Computed values

At the rev-vdW-DF2 level, Al$_2$B$_2$N$_3$P in Pmm2 shows a ΔE$_f$ of -0.6 eV/atom.
According to r²SCAN, Zn$_2$CdSe$_3$ in P3m1 (P3m1 atomic arrangement with 33% mixed pairs) has a ΔE$_f$ of -0.8 eV/atom.
According to MACE-MPA-0 (machine-learned potential), NiRuGeSi in Pm has a ΔE$_f$ of -0.4 eV/atom.
According to optB88-vdW, SnTiS2Te2 in Pm has a ΔE$_f$ of -0.7 eV/atom.
At the AM05 level, AlYN$_2$ in P3m1 shows a ΔE$_f$ of -1.4 eV/atom.
At the PBEsol level, VRuHfN$_3$ in I4mm shows a ΔE$_f$ of -0.9 eV/atom.
According to AM05, ordered Hf$_{0.5}$Zr$_{0.5}$O$_2$ in P$\bar{4}$m2 (remark: doubtful: it includes the strain energy of another functional's geometry) has a ΔE$_f$ of -3.5 eV/atom.
At the PBE+U level, MnRhSr$_4$O$_8$ in P4/mmm shows a ΔE$_f$ of -2.5 eV/atom.
At the SevenNet-l3i5 (machine-learned potential) level, YLaCF in R3m shows a ΔE$_f$ of -1.6 eV/atom.
According to WC, Hf$_2$WTa$_4$C$_7$ in Cm (remark: doubtful: it includes the strain energy of another functional's geometry) has a ΔE$_f$ of -0.7 eV/atom.
According to SevenNet-0 (machine-learned potential), Pt$_3$Se$_4$Te$_2$ in P$\bar{3}$m1 (P$\bar{3}$m1 atomic arrangement with 33% mixed pairs) (remark: doubtful: it includes the strain energy of another functional's geometry) has a ΔE$_f$ of -0.4 eV/atom.
According to PBE+D3(BJ), ZrWTe$_4$ in P2$_1$/m has a ΔE$_f$ of -0.4 eV/atom.
According to PBE, CoPtFe2 in P2/m has a ΔE$_f$ of 0.0 eV/atom.
At the r²SCAN level, NiPdTe$_2$Se$_2$ in P2/m (remark: doubtful: it includes the strain energy of another functional's geometry) shows a ΔE$_f$ of -0.3 eV/atom.
According to r2SCAN+rVV10, Ba3SnNb2O9 in P4/mmm (remark: doubtful: it includes the strain energy of another functional's geometry) has a ΔE$_f$ of -3.0 eV/atom.
According to PBEsol, ZrNbSi2 in Pmmm has a ΔE$_f$ of -0.5 eV/atom.
At the LDA level, MoGeSi in I4mm shows a ΔE$_f$ of -0.4 eV/atom.
Experiment gives Sb2O4 (phase not stated) a formation enthalpy of -213 kcal/mol (298 K). According to SevenNet-0 (machine-learned potential), SbO$_2$ (antimony dioxide) in I4$_1$/amd has a ΔE$_f$ of -1.2 eV/atom.
At the PBE level, Ba3HfZr2O9 in P4/mmm shows a ΔE$_f$ of -3.3 eV/atom.
According to rev-vdW-DF2, B$_2$NAs in P$\bar{6}$m2 has a ΔE$_f$ of 0.7 eV/atom.
At the PW91 level, SnAuMgCd in F$\bar{4}$3m shows a ΔE$_f$ of -0.1 eV/atom.
At the PBE level, LuCrSn in Pnma shows a ΔE$_f$ of -0.2 eV/atom.
At the r²SCAN level, Sn$_2$Ag$_5$Hf in Pmm2 shows a ΔE$_f$ of 0.0 eV/atom.
According to PBE, ReMo$_2$PtS$_8$ in P3m1 (remark: doubtful: it includes the strain energy of another functional's geometry) has a ΔE$_f$ of -0.4 eV/atom.
According to PBE, ordered CaHf$_{0.5}$Zr$_{0.5}$O$_3$ in P4/mmm (remark: doubtful: it includes the strain energy of another functional's geometry) has a ΔE$_f$ of -3.2 eV/atom.
At the vdW-DF level, ordered AgIn$_{0.5}$Ga$_{0.5}$O$_2$ in C2/m (remark: doubtful: it includes the strain energy of another functional's geometry) shows a ΔE$_f$ of -1.1 eV/atom.
According to RPBE, Ti2N2O in Cmc21 has a ΔE$_f$ of -1.7 eV/atom.
At the PBE+U level, Fe$_4$Cs$_2$GeO$_9$ in C2 shows a ΔE$_f$ of -1.8 eV/atom.
According to SevenNet-0 (machine-learned potential), IrNi3GeSi3 in Pm has a ΔE$_f$ of -0.5 eV/atom.
At the LDA level, Mg$_3$SiGe$_2$N$_6$ in P31c (remark: doubtful: it includes the strain energy of another functional's geometry) shows a ΔE$_f$ of -0.8 eV/atom.
According to r²SCAN, Ru2PtNi2Si10 in R3m has a ΔE$_f$ of -0.4 eV/atom.
At the revPBE level, Pt3Rh in Cmmm (remark: doubtful: it includes the strain energy of another functional's geometry) shows a ΔE$_f$ of 0.0 eV/atom.